aluminum antimonide, substitutional Rh on the Al site (RhAl) by G₀W₀@r2SCAN + r2SCAN+rVV10 relaxation energies (remark: spin-orbit coupling matters here, and is left out; less sure for a partly filled d or f shell; not converged with the cell's size; not checked against measurements) -> (+/0) defect level above the top of the valence band 0.63 eV, (0/−) defect level above the top of the valence band 0.99 eV
alpha-Al2O3 [R-3c], C on O's site next to Zn on Al's site, in its lowest form at each charge by HSE06 (remark: its two charges lie on unlike sites or axes; not checked against measurements) -> (+/−) defect level above the top of the valence band 3.39 eV, ∂(ε(+1/-1) − E_VBM)/∂P 5 meV/GPa, d(EC − ET)/dp, +1/-1 level 46 meV/GPa
Pt-site Zr in free-standing 1T-PtSe2 single layer by rev-vdW-DF2 (remark: such values missed their lab check) -> (+/0) defect level above the top of the valence band -0.16 eV, (+/0) defect level below the bottom of the conduction band 1.46 eV, (+1/0) transition level referenced to vacuum -6.02 eV
O_i defect in amorphous In-Ga-Zn oxide, cation ratio In:Ga:Zn = 2:1:3, at a site where it rests at charge 0 as a peroxide ion, with O bonded to Ga at 1.91 Å, In at 2.38 Å, and O bonded to Zn at 2.01 Å, Zn at 2.02 Å, Zn at 2.15 Å by r2SCAN (remark: a learned potential made the glass; not checked against measurements, and a related check on crystals missed; one site in one model; includes a lasting rearrangement of the glass) -> (0/2−) defect level above the top of the valence band 0.33 eV
Ge4SeS3 [P-1, No. 2], substitutional Ti on the Ge site (TiGe), ordered compound, not a random alloy, Wyckoff site 2i, 3 × S at d_avg = 2.44 Å by G₀W₀@r2SCAN + r2SCAN+rVV10 relaxation energies (remark: less sure for a partly filled d or f shell; a charge may not be stable; not converged with the cell's size; not checked against measurements) -> (2+/+) defect level above the top of the valence band 0.18 eV
gallium nitride, F–Mg complex (FN–MgGa), lowest formation energy configuration for each q by HSE06 (remark: not checked against measurements) -> (+/−) defect level above the top of the valence band 3.07 eV, ∂(ε(+1/-1) − E_VBM)/∂P 0 meV/GPa, d(EC − ET)/dp, +1/-1 level 38 meV/GPa
added Ti atom in a-SiCN:H (H content 39 at.%), lowest-energy site per supercell, averaged over supercells by PBEsol on r2SCAN geometries (remark: not checked against measurements; the glass is a bond-switching model) -> (2+/+) defect level above the top of the valence band 0.39 eV
monoclinic hafnium oxide, Ca–S complex (CaHf–SO), lowest formation energy configuration for each q by r2SCAN (remark: not checked against measurements) -> (0/2−) defect level above the top of the valence band 1.89 eV, ∂(ε(0/-2) − E_VBM)/∂P -20 meV/GPa, d(EC − ET)/dp, 0/-2 level 25 meV/GPa
zinc-blende ZnS [F-43m, No. 216], substitutional Cr on the Zn site (CrZn), lowest formation energy configuration for each q by DD-r2SCAN (remark: not checked against measurements) -> (0/−) defect level above the top of the valence band 2.93 eV, ∂(ε(0/-1) − E_VBM)/∂P -3 meV/GPa, d(EC − ET)/dp, 0/-1 level 65 meV/GPa; vs experimental value: ZnS (phase not stated): defect level above the valence band = 2.48 eV (for Cr, acceptor (-/0), substitutional on cation site)
W on Te's site in free-standing monolayer 2H-MoTe2 by HSE06 (remark: such values missed their lab check) -> (2+/+) defect level above the top of the valence band -0.26 eV, (2+/+) defect level below the bottom of the conduction band 1.83 eV, (+2/+1) transition level referenced to vacuum -5.48 eV, (+/0) defect level above the top of the valence band 0.34 eV, (+/0) defect level below the bottom of the conduction band 1.23 eV, (+1/0) transition level referenced to vacuum -4.87 eV
magnesium oxide, O vacancy (VO), overall spin moment 0 μB when the defect charge is +2, 1 μB when it is +1 by DD-r2SCAN -> (2+/+) defect level above the top of the valence band 3.62 eV, (2+/+) defect level below the bottom of the conduction band 5.00 eV
tetragonal lead titanate, substitutional Nb on the Pb site (NbPb) by r2SCAN with HSE06 band edges (remark: less sure for a partly filled d or f shell; the host's gap is unsure) -> (3+/2+) defect level above the top of the valence band 1.78 eV, (3+/2+) defect level below the bottom of the conduction band 1.28 eV
zinc-blende CdTe [F-43m], Sb on Cd's site, net spin 1 μB at charge +2 and 0 μB at charge +1 by DD-r2SCAN -> (2+/+) defect level above the top of the valence band 0.18 eV, (2+/+) defect level below the bottom of the conduction band 1.62 eV
silicon, C–Cr complex (C_Si–Cr_i), spin-polarized, total moment 5 μB at charge state +1 and 4 μB at charge state 0, not the lowest-energy structure but a metastable one at charge state +1 by r2SCAN (remark: the pair isn't bound at some charges; this method missed its lab check) -> (+/0) defect level above the top of the valence band 0.18 eV, (+/0) defect level below the bottom of the conduction band 0.60 eV
cubic Sc2O3 [Ia-3], As on O's site by HSE06 (remark: an unsure finite-size correction; the carriers may be the host's own; a charge may not be stable; the host's gap may be too narrow; not checked against measurements) -> (7+/5+) defect level above the top of the valence band 0.48 eV, (7+/5+) defect level below the bottom of the conduction band 5.23 eV
monoclinic zirconia [P21/c, No. 14], interstitial N (N_i), overall spin moment 0 μB when the defect charge is +3, 1 μB when it is +2 by HISS (remark: this method missed its lab check) -> (3+/2+) defect level above the top of the valence band 1.54 eV, (3+/2+) defect level below the bottom of the conduction band 4.60 eV
stibnite antimony trisulfide, interstitial P (P_i) by HSE06 (remark: a lower state may be missing; this method missed its lab check) -> (3+/+) defect level above the top of the valence band 0.98 eV, (3+/+) defect level below the bottom of the conduction band 0.86 eV, (+/−) defect level above the top of the valence band 1.11 eV, (+/−) defect level below the bottom of the conduction band 0.72 eV
wurtzite AlN [P63mc], Zn on Al's site next to Zr on Al's site, in its lowest form at each charge by r2SCAN (remark: its two charges lie on unlike sites or axes; not checked against measurements) -> (0/−) defect level above the top of the valence band 4.50 eV, ∂(ε(0/-1) − E_VBM)/∂P 8 meV/GPa, d(EC − ET)/dp, 0/-1 level 34 meV/GPa
O on Se's site beside O on Se's site in the same plane in free-standing monolayer 2H-MoSe2 by HSE06 (remark: such values missed their lab check) -> (+/0) defect level above the top of the valence band -0.30 eV, (+/0) defect level below the bottom of the conduction band 2.28 eV, (+1/0) transition level referenced to vacuum -6.02 eV
tetragonal barium titanate, substitutional Pt on the Ti site (PtTi) by HSE06 (remark: the perfect host is probably unstable at 0 K; spin-orbit coupling matters here, and is left out; less sure for a partly filled d or f shell; the host's gap is unsure) -> (0/2−) defect level above the top of the valence band 2.46 eV, (0/2−) defect level below the bottom of the conduction band 0.89 eV
CdI2-type hafnium disulfide, substitutional Cu on the Hf site (CuHf) by HSE06 (remark: less sure for a partly filled d or f shell; this method missed its lab check) -> (+/−) defect level above the top of the valence band 0.18 eV, (+/−) defect level below the bottom of the conduction band 1.69 eV
interstitial Nb in amorphous Si3N4, lowest-energy site per supercell, averaged over supercells by HSE06 on r2SCAN geometries (remark: not checked against measurements; a learned potential made the glass; the guest binds to a flaw of the glass in some cells) -> (4+/3+) defect level above the top of the valence band 0.45 eV, (3+/2+) defect level above the top of the valence band 0.99 eV, (2+/+) defect level above the top of the valence band 1.80 eV, (+/0) defect level above the top of the valence band 2.36 eV
extra Au atom in organosilicate low-k glass (SiCOH) with one methyl group bonded to each Si, lowest-energy site per supercell, averaged over supercells by r2SCAN+rVV10 on r2SCAN geometries (remark: not checked against measurements; the glass is a bond-switching model) -> (+/0) defect level above the top of the valence band 2.48 eV, (0/−) defect level above the top of the valence band 3.18 eV
C-on-N defect at an inner N position in a single layer of WSi2N4 in vacuum by r2SCAN+rVV10+SOC (remark: a shallow level, mostly set by the cell's size; depends on the cell's size; such values missed their lab check) -> (0/−) defect level above the top of the valence band 0.44 eV, (0/−) defect level below the bottom of the conduction band 1.79 eV, (0/-1) transition level referenced to vacuum -4.78 eV